With r2SCAN, we obtain for Co substituting for Pt in MgLaPtGe2 (I-4m2) (1 in 5) a substitution energy E<sub>sub</sub> of 2.0 eV.